DFT results

AlHBr2* → AlBr2* + H* on the Al-terminated Al3Ti(110) surface was studied in r2SCAN+rVV10//rev-vdW-DF2 (remark: the same calculation in rev-vdW-DF2 missed its lab check), where its activation barrier from the adsorbed reactant equals 0.44 eV and its energy of the transition state relative to the gas-phase reactant equals -1.84 eV.
Within rev-vdW-DF2, CH3O* dissociation to CH3* and O* on NiSi(010) with mixed Ni/Si termination (indexed with b < a < c) (remark: this method missed its lab check) is found to have an activation barrier from the adsorbed reactant of 1.39 eV.
Within r2SCAN+rVV10//rev-vdW-DF2, SiF2I2* → SiF2I* + I* on the Si-terminated NbSi2(10-12) surface (remark: the same calculation in rev-vdW-DF2 missed its lab check; the saddle is mainly another motion than the bond's breaking) is found to have an activation barrier from the adsorbed reactant of 0.18 eV and an energy of the transition state relative to the gas-phase reactant of -0.35 eV.
Within optB88-vdW//rev-vdW-DF2, the reaction CH3CH* → CH3* + CH* on Ir(111) (remark: the same calculation in rev-vdW-DF2 missed its lab check) is found to have an activation barrier from the adsorbed reactant of 0.97 eV.
the reaction SiH3I* → SiH3* + I* on Si-terminated tetragonal WSi2(112) was studied in rev-vdW-DF2 (remark: this method missed its lab check), where its activation barrier from the adsorbed reactant equals 0.11 eV and its energy of the transition state relative to the gas-phase reactant equals -0.38 eV.
the reaction Ni(dmap)* → Ni* + dmap* on Al/Ni-terminated NiAl(110) (dmap: 1-dimethylamino-2-propoxide) was studied in r2SCAN+rVV10//rev-vdW-DF2 (remark: the same calculation in rev-vdW-DF2 missed its lab check), where its activation barrier from the adsorbed reactant equals 0.94 eV.
Within optB88-vdW//rev-vdW-DF2, CCCCC(ads) → CCC(ads) + C2(ads) on mixed-terminated (Al/Rh) RhAl(110) (remark: the same calculation in rev-vdW-DF2 missed its lab check) is found to have an activation barrier from the adsorbed reactant of 1.79 eV.
the reaction C2H2* → 2 CH* on Mo/Si-terminated tetragonal MoSi2(110) was studied in optB88-vdW//rev-vdW-DF2 (remark: the same calculation in rev-vdW-DF2 missed its lab check), where its activation barrier from the adsorbed reactant equals 1.66 eV and its energy of the transition state relative to the gas-phase reactant equals -1.37 eV.
Within rev-vdW-DF2, the loss of one H atom from adsorbed CH3CNHCH to the Ru(0001) surface, leaving CH3CNHC* and H* (remark: this method missed its lab check) is found to have an activation barrier from the adsorbed reactant of 0.44 eV.
Hf(NH2)Cl* → Hf(NH2)* + Cl* on Hf/N-terminated HfN(100) was studied in optB88-vdW//rev-vdW-DF2 (remark: the same calculation in rev-vdW-DF2 missed its lab check; the program warned about an electronic state), where its activation barrier from the adsorbed reactant equals 1.10 eV.
the reaction Ti(cyclo[CCHCHCHCH])(Cp)* → Ti(Cp)* + cyclo[CCHCHCHCH]* on Si-terminated TiSi(210) (axes b < c < a) was studied in rev-vdW-DF2 (remark: this method missed its lab check), where its activation barrier from the adsorbed reactant equals 0.40 eV.
Within r2SCAN+rVV10//rev-vdW-DF2, CH3C(CH2)CH2* → CH3C(CH)CH2* + H* on Al/Sc-terminated Al3Sc(111) (remark: the same calculation in rev-vdW-DF2 missed its lab check) is found to have an activation barrier from the adsorbed reactant of 0.86 eV.
the reaction SiH2N(CH3)2* → SiHN(CH3)2* + H* on Si-terminated ZrSi2(021) (axes c < a < b) was studied in RPBE//rev-vdW-DF2, where its activation barrier from the adsorbed reactant equals 0.44 eV.
the reaction CH3C* → CH2C* + H* on Rh(111) was studied in r2SCAN+rVV10//rev-vdW-DF2 (remark: the same calculation in rev-vdW-DF2 missed its lab check; the slab's lower magnetic state isn't used), where its activation barrier from the adsorbed reactant equals 0.82 eV.
Within optB88-vdW//rev-vdW-DF2, the reaction Ru(C6H6)* → Ru* + C6H6* on Ru/Si-terminated CsCl-type RuSi(110) (remark: the same calculation in rev-vdW-DF2 missed its lab check; only an estimate, as no saddle converged) is found to have an activation barrier from the adsorbed reactant of 1.67 eV.
dissociation of adsorbed Al(Me-amd)(CH3)2 into adsorbed Al(CH3)2 and adsorbed Me-amd on the Al/Ir-terminated (110) surface of IrAl (Me-amd: N,N'-dimethylacetamidinate) was studied in RPBE//rev-vdW-DF2, where its activation barrier from the adsorbed reactant equals 0.19 eV and its energy of the transition state relative to the gas-phase reactant equals 0.03 eV.
the reaction SiH3N(CH3)2* → N(CH3)2* + SiH3* on Si-terminated IrSi(011) (axes b < a < c) precovered with 3.8 PF3 per nm² (1.57 nm² cell) was studied in optB88-vdW//rev-vdW-DF2 (remark: the same calculation in rev-vdW-DF2 missed its lab check on clean surfaces' barriers; only an estimate, as no saddle converged), where its activation barrier from the adsorbed reactant equals 1.49 eV and its energy of the transition state relative to the gas-phase reactant equals 0.62 eV.
the reaction MoO(OH)Cl* → MoOCl* + OH* on Mo/N-terminated β-Mo2N(001) was studied in optB88-vdW//rev-vdW-DF2 (remark: the same calculation in rev-vdW-DF2 missed its lab check), where its activation barrier from the adsorbed reactant equals 0.56 eV.
Within optB88-vdW//rev-vdW-DF2, the formation of SiI2N(C(CH3)(NCH3))(CH3)* and I* from SiI3N(C(CH3)(NCH3))(CH3)* on the Si-terminated (011) facet of RhSi in the MnP structure (indexed with b < a < c) (remark: the same calculation in rev-vdW-DF2 missed its lab check; a lower, chelated state may have been missed) is found to have an activation barrier from the adsorbed reactant of 0.00 eV.
Within RPBE//rev-vdW-DF2, CH2OH* → HCHO* + H* on the Si-terminated Mo5Si3(110) surface is found to have an activation barrier from the adsorbed reactant of 0.63 eV.
Within rev-vdW-DF2, the reaction CH3NCH2* → CH3N* + CH2* on Al-terminated Al3Ta(110) (remark: this method missed its lab check) is found to have an activation barrier from the adsorbed reactant of 1.00 eV and an energy of the transition state relative to the gas-phase reactant of -0.58 eV.
Within optB88-vdW//rev-vdW-DF2, the decomposition PH2* → PH* + H* over Ni-terminated δ-Ni2Si(100), indexed with b < a < c (remark: the same calculation in rev-vdW-DF2 missed its lab check) is found to have an activation barrier from the adsorbed reactant of 0.49 eV.
Within rev-vdW-DF2, CH2CHCHCCHCH(a) → CHCHCCHCH(a) + CH2(a) on the copper (111) surface (remark: this method missed its lab check; the saddle has no imaginary mode on a rigid slab) is found to have an activation barrier from the adsorbed reactant of 1.55 eV.
Within rev-vdW-DF2, the loss of one O atom from adsorbed CO2 to the Mo(111) surface, leaving CO* and O* (remark: this method missed its lab check) is found to have an activation barrier from the adsorbed reactant of 0.58 eV and an energy of the transition state relative to the gas-phase reactant of -1.43 eV.